HSE06 predicts that the (100) face of Li2TlMnBr6 [P-1] (film thickness 20.8 Å) has a largest single-site spin moment (m_max) of 4.065 Bohr magnetons.